Simulation summary

isolated neutral Na–Rb atom pair, lowest electronic state found, the interaction energy over the bare nuclei's repulsion / scalar-relativistic r2SCAN (remark: not checked against measurements) / screening function (0.2 Å apart): 0.267 / screening function (0.25 Å apart): 0.209 / screening function (0.3 Å apart): 0.165 / screening function (0.35 Å apart): 0.131 / screening function (0.4 Å apart): 0.106 / screening function (0.45 Å apart): 0.0874
isolated neutral Xe–Re atom pair, lowest electronic state found, the interaction energy over the bare nuclei's repulsion / scalar-relativistic r2SCAN (remark: not checked against measurements; lacks spin-orbit coupling, which matters here) / screening function (2 Å apart): 0.000226 / screening function (2.2 Å apart): 0.000123 / screening function (2.4 Å apart): 6.81e-05 / screening function (2.6 Å apart): 4.01e-05 / screening function (2.8 Å apart): 2.47e-05 / screening function (3 Å apart): 1.55e-05
an isolated pair of neutral Zr and Sn atoms, lowest electronic state found, the interaction energy over the bare nuclei's repulsion / scalar-relativistic r2SCAN (remark: not checked against measurements) / screening function (0.3 Å apart): 0.121 / screening function (0.35 Å apart): 0.0973 / screening function (0.4 Å apart): 0.0765 / screening function (0.45 Å apart): 0.0612 / screening function (0.5 Å apart): 0.0502 / screening function (0.6 Å apart): 0.0348
isolated neutral W–Os atom pair, lowest electronic state found, the interaction energy over the bare nuclei's repulsion / scalar-relativistic r2SCAN (remark: not checked against measurements) / screening function (1 Å apart): 0.00340